Within a learned potential (on structures that it relaxed and DFT didn't), KTaO3 (Pm-3m) (ion: O, by: vacancy, directions: 3) is found to have an Em(V_O) for 3D percolation (MLIP) of 1.01 eV.

Within a learned potential (on structures that it relaxed and DFT didn't), Na3Ca2TaO6 (Fddd) (ion: O, by: vacancy, directions: 3) is found to have an Em(V_O) for 3D percolation (MLIP) of 2.61 eV.

BaZn2O3 (Immm, no. 71) (ion: O, by: vacancy, directions: 3) was studied in a learned potential (on structures that it relaxed and DFT didn't), where its Em(V_O) for 3D percolation (MLIP) equals 1.55 eV.

MnZrO3 (R3c, no. 161) (ion: O, by: vacancy, directions: 3) was studied in a learned potential (on structures that it relaxed and DFT didn't), where its Em(V_O) for 3D percolation (MLIP) equals 0.80 eV.